Calculated properties

NbW8Mn in R3m; r²SCAN; bulk modulus: 271 GPa
CaIr4Ga4 in P4/mmm; r²SCAN; bulk modulus: 176 GPa
IrNaTe4 in P2_1/c; r²SCAN; bulk modulus: 55 GPa
CuRb5O2S in P4/mmm; r2SCAN+rVV10; bulk modulus: 27 GPa
BeMnB in Pnma; r²SCAN; bulk modulus: 188 GPa
Li2CaYbBi2 in P-3m1; r²SCAN; bulk modulus: 36 GPa
Rh2LaSi2 in I4/mmm; r²SCAN; bulk modulus: 130 GPa
ZrFe2Si2 in I4/mmm, no spin; r²SCAN; bulk modulus: 197 GPa
CaLa2S4 in I-42d; r²SCAN; bulk modulus: 67 GPa
AlCsGeSi4 in Ama2; r²SCAN; bulk modulus: 62 GPa
Ga4CaSr in P-6m2; r²SCAN; bulk modulus: 41 GPa
Ta3Pb2RbO10 in P4/mmm; r2SCAN+rVV10; bulk modulus: 110 GPa
Cu2SrO4 in Fmmm, no spin; r²SCAN; bulk modulus: 79 GPa
HgAgCl3 in R3c; r2SCAN+rVV10; bulk modulus: 47 GPa
Cs2KAu3Bi2 in R3m; r2SCAN+rVV10; bulk modulus: 19 GPa
Sn5In3Au4 in P-43m; r²SCAN; bulk modulus: 72 GPa
BiAgK2 in Cmcm; r2SCAN+rVV10; bulk modulus: 19 GPa
SiB5C in C2/m; PBE; bulk modulus: 191 GPa
ScThSi in I4/mmm; r²SCAN; bulk modulus: 85 GPa
Ni2Ge in P-62m; r²SCAN; bulk modulus: 184 GPa
AlMoF6 in Fm-3m; PBE; bulk modulus: 108 GPa
Ta5Hf4C5N4 in I4/mmm; r²SCAN; bulk modulus: 305 GPa
In2BaTe4 in I422; r²SCAN; bulk modulus: 22 GPa
YLi2RbF6 in P4/mmm; r²SCAN; bulk modulus: 77 GPa
A15 IrMo3; PBE; bulk modulus: 282 GPa
Ga4Ba in I4/mmm; r²SCAN; bulk modulus: 54 GPa
SnNi4Lu in F-43m; r²SCAN; bulk modulus: 159 GPa
half-Heusler BiCuMg; PBE; bulk modulus: 57 GPa
LaPd2Ga in Cmcm; r²SCAN; bulk modulus: 93 GPa
CoWP in Pnma; r²SCAN; bulk modulus: 290 GPa
HgBi2Se4 in Cmc2_1; r2SCAN+rVV10; bulk modulus: 32 GPa
Zn2PtNi in Pbcm, no spin; r2SCAN+rVV10; bulk modulus: 184 GPa